First-principles data

## half-Heusler TbNiBi
r2SCAN meta-GGA results
remark: 4f moments left out
net magnetic moment μ: 0.00 Bohr magnetons per atom

## Sc3Cu4Ge4 in Immm
r2SCAN meta-GGA results
net magnetic moment μ: 0.00 Bohr magnetons per atom